Calculated properties

Crystal & Case & Theory & Remark & Result \\
\hline
O_Rh defect 5.2 Å below the Rh(110) surface & relaxed O position: off-site & r2SCAN+rVV10 on rescaled rev-vdW-DF2 geometries & the same calculation in rev-vdW-DF2 missed its lab check on pure metals & E_sub (O from H₂O(g) − H₂(g), Rh to Rh(s)) 3.50 eV \\
Ga in place of one Si atom in the top plane of the Ru/Si-terminated CsCl-type RuSi(110) surface & - & rev-vdW-DF2 & this method missed its lab check on pure metals & Ga-on-Si defect formation energy E_f (chemical potentials: gas-phase GaH₃ − 3/2 H₂ for Ga, elemental solid for Si) -1.56 eV; segregation energy relative to the equivalent site 4.2 Å below the surface (negative if this site is favored) -0.55 eV \\
Pt_Ir defect 3.8 Å below the Ir(100) surface & - & BEEF-vdW on rescaled rev-vdW-DF2 geometries & the same calculation in rev-vdW-DF2 missed its lab check on pure metals; the real surface reconstructs, unlike this one & substitution energy of Pt for Ir relative to bulk Pt and bulk Ir 0.20 eV \\
P_W defect 4.4 Å below the W(110) surface & - & rev-vdW-DF2 & this method missed its lab check on pure metals & P-on-W defect formation energy E_f (chemical potentials: gas-phase PH₃ − 3/2 H₂ for P, elemental solid for W) 0.91 eV \\
In substituted at the Ta position in non-crystalline Ta₂N & mean of the per-site values & RPBE on r2SCAN geometries & not checked against measurements; a learned potential made the glass & substitutional formation energy referenced to bulk In and bulk Ta 2.28 eV \\
Ti in place of one Ru atom 4.2 Å below the Ru(0001) surface & - & RPBE on rescaled rev-vdW-DF2 geometries & the same calculation in rev-vdW-DF2 missed its lab check on pure metals & substitution energy of Ti for Ru relative to bulk Ti and bulk Ru -0.92 eV \\
one Sb atom filling a single Al vacancy 4.2 Å beneath the Al/Ni-terminated (110) facet of NiAl & - & BEEF-vdW on rescaled rev-vdW-DF2 geometries & the same calculation in rev-vdW-DF2 missed its lab check on pure metals & Sb-on-Al defect formation energy E_f (chemical potentials: gas-phase SbH₃ − 3/2 H₂ for Sb, elemental solid for Al) 0.76 eV \\
P occupying a single Si vacancy 3.5 Å below the δ-Ni₂Si(100) surface with Ni termination & shortest axis b, longest axis c & RPBE on rescaled rev-vdW-DF2 geometries & the same calculation in rev-vdW-DF2 missed its lab check on pure metals; the clean slab may be magnetic & P-on-Si defect formation energy E_f (chemical potentials: gas-phase PH₃ − 3/2 H₂ for P, elemental solid for Si) 0.46 eV \\
Al-terminated Al₃Ta(110) with one Ta atom 4.0 Å below the surface replaced by Pt & - & RPBE on rescaled rev-vdW-DF2 geometries & the same calculation in rev-vdW-DF2 missed its lab check on pure metals & substitution energy of Pt for Ta relative to bulk Pt and bulk Ta -0.32 eV \\
Hf_Nb in the outermost atomic layer of Nb(110) & - & RPBE on rescaled rev-vdW-DF2 geometries & the same calculation in rev-vdW-DF2 missed its lab check on pure metals & substitution energy of Hf for Nb relative to bulk Hf and bulk Nb -0.13 eV; segregation energy relative to the equivalent site 4.6 Å below the surface (negative if this site is favored) -0.39 eV \\
Al-terminated Al₃Ti(110) with one Ti atom 1.3 Å below the surface replaced by Mo & - & BEEF-vdW on rescaled rev-vdW-DF2 geometries & the same calculation in rev-vdW-DF2 missed its lab check on pure metals & substitution energy of Mo for Ti relative to bulk Mo and bulk Ti 0.04 eV; segregation energy relative to the equivalent site 4.0 Å below the surface (negative if this site is favored) -0.04 eV \\
Si-terminated C54 TiSi₂(111) slab with Mo substituted at one Si site 4.4 Å below the surface & unit cell with a < b < c & RPBE on rescaled rev-vdW-DF2 geometries & the same calculation in rev-vdW-DF2 missed its lab check on pure metals; the clean surface is partly reconstructed & substitution energy of Mo for Si relative to bulk Mo and bulk Si 1.57 eV \\